Cs2HfO2(O2) (space group C2/c, no. 15) | HSEsol | net magnetization 0.00 μB per atom
LaTaO4 (space group Pna2_1, no. 33) | HSEsol | calculated bandgap 4.95 eV
RaCd26S27 (space group Fm-3m, no. 225) | r2SCANh | crystallographic density Dx 5.96 g/cc | energy relative to competing phases 108 meV atom⁻¹
Co7Ni2 (space group P-31m), (0001) surface | r2SCAN | γ_surf 2.21 J/m^2